Simulation summary

layered LiTiO$_{2}$ by r2SCAN → enthalpy of formation -2.8 eV atom⁻¹
CHPO in No. 31 by r2SCAN → enthalpy of formation -0.7 eV atom⁻¹
Bi1 Br6 Cs2 Na1 in I4/m by DD-r2SCANH with spin-orbit coupling → theoretical E$_{gap}$ 4.3 eV
AcB$_{6}$ in No. 229 by r2SCAN → magnetization M 0.0 Bohr magnetons per atom
WOsPt in No. 40 by r2SCAN → magnetization M 0.0 Bohr magnetons per atom
RuPS in No. 14 by r2SCAN → magnetization M 0.0 Bohr magnetons per atom
MgAgCd in No. 107 by PBEsol → enthalpy of formation -0.2 eV atom⁻¹
Ag$_{4}$Te$_{5}$Se$_{3}$ in No. 164 by r2SCAN+rVV10 → volume per atom 24 A^3/atom
NaCaP in No. 129 by r2SCAN+rVV10 → magnetization M 0.0 Bohr magnetons per atom
Na$_{3}$AcI$_{6}$ in No. 5 by r2SCAN+rVV10 → mass per unit volume 4.39 g/cc, ΔE vs. competing phases 48 meV atom⁻¹, atomization energy per atom 3.17 eV atom⁻¹
Ag$_{5}$SbSe$_{4}$Br$_{2}$ in No. 38 by r2SCAN+rVV10 → mass per unit volume 6.20 g/cc, ΔE vs. competing phases 28 meV atom⁻¹, atomization energy per atom 2.94 eV atom⁻¹
LiBaInAs2 in P21/c by the Wannier-Mott model (on r2SCAN's masses and permittivity) → Wannier exciton Bohr radius a$_{X}$ 45.7 Å, exciton binding energy in the hydrogenic Wannier model 0.017 eV
CaCu$_{2}$ in No. 74 by rev-vdW-DF2 → magnetization M 0.0 Bohr magnetons per atom
Tl2YSbS4 in P2/c by r2SCAN → mass per unit volume 5.86 g/cc, ΔE vs. competing phases 26 meV atom⁻¹, atomization energy per atom 3.88 eV atom⁻¹
Ba$_{5}$Hf$_{3}$Sb$_{2}$O$_{15}$ in No. 12 by r2SCAN with independent particles and HSE06's gap, at 589 nm → birefringence Δn at 589 nm for a photon energy below the direct gap 0.035, n at 589 nm (for ħω < direct E$_{g}$) 2.13
CsLiZrTe3 in Cmcm by r2SCAN → enthalpy of formation -1.2 eV atom⁻¹
CdZn$_{3}$S$_{4}$ in No. 215 by strained cells' levels (r2SCAN, without spin-orbit coupling) → hole deformation potential 1.9 eV
Li$_{3}$Si in No. 194 by r2SCAN → enthalpy of formation -0.1 eV atom⁻¹
BiB$_{3}$S$_{6}$ in No. 14 by r2SCAN → electronic dielectric constant 5.40
Rb$_{2}$SrSb$_{2}$O$_{7}$ in No. 139 by r2SCAN → total (electronic + ionic) dielectric constant 12
TaMoRu4B4 in P1 by PBE → spin polarization P of the electric current (P < 0 for minority spin) 0.0 %
KNa$_{2}$NbSbO$_{2}$(PO$_{4}$)$_{3}$ in No. 9 by r2SCAN → theoretical E$_{gap}$ 2.7 eV
RaAuH$_{2}$ in No. 140 by linear response in PBEsol → λ 0.77
Mo$_{2}$SbS$_{2}$ in No. 11 by r2SCAN → ω$_{p}$,min over all directions 1.28 eV, ω$_{p}$ (maximum over directions) 4.02 eV, square root of the Fermi-surface average of v_F² 3.73 10⁵ m/s, product of bulk resistivity and electron mean free path 28.1 10⁻¹⁶ Ω m², resistivity × electron MFP, best axis 13.4 10⁻¹⁶ Ω m², resistivity × electron MFP, worst axis 88.7 10⁻¹⁶ Ω m²
post-perovskite Al$_{2}$O$_{3}$ by HSE06 → theoretical direct gap E$_{g}$^dir 6.49 eV; vs expt.: Al2O3 (α, R-3c): band gap 8.8 eV (direct)
LiGa$_{2}$ in No. 139 by r2SCAN → magnetization M 0.0 Bohr magnetons per atom
Mg$_{2}$PtSi in No. 194 by r2SCAN → mass per unit volume 6.72 g/cc, atomization energy per atom 4.11 eV atom⁻¹, DOS at the Fermi level 0.21 per eV per atom
Hf$_{4}$MoPd in No. 123 by PBE → magnetization M 0.0 Bohr magnetons per atom
Ta$_{2}$Be in No. 140 by linear response in PBEsol → λ 0.59
BiTeI in No. 62 by r2SCAN+rVV10 → mass per unit volume 6.92 g/cc, ΔE vs. competing phases 34 meV atom⁻¹, atomization energy per atom 2.54 eV atom⁻¹; vs expt.: BiTeI (P3m1): density 6.91 g/cm³ (experimental density)
ScCoSi$_{3}$ in No. 65 by PBE → magnetization M 0.0 Bohr magnetons per atom
Hg$_{2}$SiTe$_{4}$ in No. 82 by the Wannier-Mott model (on r2SCAN's masses and permittivity) → Wannier exciton Bohr radius a$_{X}$ 77.1 Å, exciton binding energy in the hydrogenic Wannier model 0.008 eV